Compound; Space group; Case; Theory; Result
Ni₃Sr₂; P3̄m1, No. 164; (101̄0) facet, film thickness 3.5 Å; WC; electron work function 2.4 eV
PdMoWV; I4mm, No. 107; -; PET-MAD-S 1.6 (machine-learned potential); formation energy per atom -0.1 eV per atom